Q: What does r2SCAN give for a copper substitutional on rhodium in V7Rh (space group Im-3m, cubic) (sublattice concentration 1/4)?
A: The D(E) averaged from about 0.4 eV below to about 0.4 eV above E_F is 1.240 states/eV per atom.

Task: estimate the BEEF-vdW result for alpha-molybdenum diboride (space group P6/mmm, hexagonal).
Answer: D(E) averaged from about 0.4 eV below to about 0.4 eV above E_F 0.507 states/eV per atom

Q: What does BLYP give for V4GaSi (space group P4/mmm)?
A: The D(E) averaged from about 0.4 eV below to about 0.4 eV above E_F is 0.817 states/eV per atom.

Task: estimate the r2SCAN result for a neutral Sc-on-Ag antisite in Sc4Pt2PdAg (space group R-3m) (32-atom cell).
Answer: D(E) averaged from about 0.4 eV below to about 0.4 eV above E_F 0.772 states/eV per atom

Q: What does optB88-vdW give for ScRh3Si7 (space group R-3c, rhombohedral)?
A: The D(E) averaged from about 0.4 eV below to about 0.4 eV above E_F is 0.233 states/eV per atom.

Q: What does optPBE-vdW give for Hf4AlC3 (space group P63/mmc, hexagonal)?
A: The D(E) averaged from about 0.4 eV below to about 0.4 eV above E_F is 0.218 states/eV per atom.

Task: estimate the TM result for VIr3 (space group Pm-3m, cubic).
Answer: D(E) averaged from about 0.4 eV below to about 0.4 eV above E_F 0.615 states/eV per atom

Q: What does MS-B86bl give for a neutral aluminum-site vacancy (13-fold site) in Co3CuAl4 (space group P4/mmm, tetragonal) (32 atoms/cell)?
A: The D(E) averaged from about 0.4 eV below to about 0.4 eV above E_F is 0.358 states/eV per atom.

Q: What does LDA give for a neutral germanium interstitial in Sn7Ge4Si (space group P3m1, trigonal) (36 atoms/cell)?
A: The D(E) averaged from about 0.4 eV below to about 0.4 eV above E_F is 0.248 states/eV per atom.

Task: estimate the PBEsol result for an iron substitutional on manganese (14-fold site) in ThMn12 (space group I4/mmm, tetragonal) (sublattice concentration 1/24) (remark: doubtful: the cells may be in different spin or electronic states, so their differences needn't come from the stated change).
Answer: D(E) averaged from about 0.4 eV below to about 0.4 eV above E_F 1.383 states/eV per atom, spin polarization P close to the Fermi level -1.05 %, net magnetic moment of the simulation cell (spin only) 0.588 μ_B and maximum atom-resolved spin moment 1.361 μ_B

Task: estimate the r2SCAN result for a neutral titanium-on-tellurium antisite defect in Ti4BTe2 (space group I4/m, tetragonal) (28 atoms/cell) (remark: doubtful: the average over energy may be far from the value at the Fermi level itself, and can even change the other way).
Answer: D(E) averaged from about 0.4 eV below to about 0.4 eV above E_F 0.835 states/eV per atom

Q: What does PBEsol give for a neutral Zn vacancy in ScPt2Zn (space group I4/mmm) (32-atom cell)?
A: The D(E) averaged from about 0.4 eV below to about 0.4 eV above E_F is 0.320 states/eV per atom.

Q: What does vdW-DF2 give for MnCu2O5 (space group C2/m, monoclinic)?
A: The D(E) averaged from about 0.4 eV below to about 0.4 eV above E_F is 0.539 states/eV per atom.

Q: What does r2SCAN give for BaPdSn (space group P213)?
A: The D(E) averaged from about 0.4 eV below to about 0.4 eV above E_F is 0.346 states/eV per atom.

Q: What does vdW-DF2 give for a magnesium substitutional on indium (site 3 of 3) in AgIn5 (space group P4/mmm, tetragonal) (sublattice concentration 1/20)?
A: The D(E) averaged from about 0.4 eV below to about 0.4 eV above E_F is 0.443 states/eV per atom.

Q: What does OFR2 give for a neutral titanium-on-tin antisite defect in ScTiSnN (space group P63mc, hexagonal) (32 atoms/cell)?
A: The D(E) averaged from about 0.4 eV below to about 0.4 eV above E_F is 0.567 states/eV per atom.

Q: What does HSE06 give for Ca substituting for Y in Y2IrAl3 (space group P63/mmc) (1 in 12)?
A: The D(E) averaged from about 0.4 eV below to about 0.4 eV above E_F is 0.281 states/eV per atom.

Q: What does r2SCAN give for a neutral nickel-site vacancy (site 1 of 3) in CoNi3Ge4 (space group Pm, monoclinic) (32 atoms/cell)?
A: The D(E) averaged from about 0.4 eV below to about 0.4 eV above E_F is 0.343 states/eV per atom.

Task: estimate the MS2 result for NbWMo2Si8 (space group I4/mmm).
Answer: D(E) averaged from about 0.4 eV below to about 0.4 eV above E_F 0.226 states/eV per atom

Task: estimate the PBEsol result for a neutral vanadium-on-titanium antisite defect in Ti2VC (space group P63/mmc, hexagonal) (32 atoms/cell) (remark: doubtful: the cells may differ in a second way, such as a distortion that only some of them made, so their differences needn't come from the stated change).
Answer: D(E) averaged from about 0.4 eV below to about 0.4 eV above E_F 1.002 states/eV per atom

Task: estimate the r2SCAN+SOC result for La2ScPt4Ga3 (space group P-4m2, tetragonal).
Answer: D(E) averaged from about 0.4 eV below to about 0.4 eV above E_F 0.629 states/eV per atom

Q: What does LDA give for a bismuth substitutional on tin in Sc4RuRh2Sn (space group R-3m, rhombohedral) (sublattice concentration 1/4)?
A: The D(E) averaged from about 0.4 eV below to about 0.4 eV above E_F is 0.517 states/eV per atom.

Task: estimate the OFR2 result for a barium substitutional on strontium (14-fold site) in Sr5Al6 (space group P-6m2, hexagonal) (sublattice concentration 1/20).
Answer: D(E) averaged from about 0.4 eV below to about 0.4 eV above E_F 0.586 states/eV per atom

Q: What does HSE06 give for P substituting for Se (site 2 of 2) in Pt3Se4 (space group R-3m) (1 in 16)?
A: The D(E) averaged from about 0.4 eV below to about 0.4 eV above E_F is 0.243 states/eV per atom.

Task: estimate the PBEsol result for a neutral gold interstitial in AuSn3 (space group C2, monoclinic) (32 atoms/cell).
Answer: D(E) averaged from about 0.4 eV below to about 0.4 eV above E_F 0.424 states/eV per atom

Task: estimate the MS-B86bl result for Rh2Pt (space group P-3m1).
Answer: D(E) averaged from about 0.4 eV below to about 0.4 eV above E_F 1.452 states/eV per atom

Q: What does HSE12s give for a tungsten substitutional on molybdenum (site 1 of 3) in HfMoN2 (space group P312, trigonal) (sublattice concentration 1/9)?
A: The D(E) averaged from about 0.4 eV below to about 0.4 eV above E_F is 0.264 states/eV per atom.

Task: estimate the v2-sregTM result for a gallium substitutional on silicon (site 2 of 3) in BaSi6 (space group Cmcm, orthorhombic) (sublattice concentration 1/36).
Answer: D(E) averaged from about 0.4 eV below to about 0.4 eV above E_F 0.318 states/eV per atom

Q: What does AM05 give for TaPd (space group P4/nmm, tetragonal)?
A: The D(E) averaged from about 0.4 eV below to about 0.4 eV above E_F is 0.606 states/eV per atom.

Q: What does HSEsol give for a gallium substitutional on zinc (site 2 of 3) in ScHf2Zn9 (space group C2/m, monoclinic) (sublattice concentration 1/27)?
A: The D(E) averaged from about 0.4 eV below to about 0.4 eV above E_F is 0.486 states/eV per atom.

Task: estimate the OFR2 result for a nitrogen substitutional on carbon in Nb4C2SiGe (space group P-6m2, hexagonal) (sublattice concentration 1/8).
Answer: D(E) averaged from about 0.4 eV below to about 0.4 eV above E_F 0.393 states/eV per atom

Task: estimate the PBEsol result for Cl substituting for F in CaAgF4 (space group I4/mcm) (1 in 16) (remark: doubtful: it relaxed to a cell whose proportions differ from the given one's by over 8%).
Answer: D(E) averaged from about 0.4 eV below to about 0.4 eV above E_F 0.439 states/eV per atom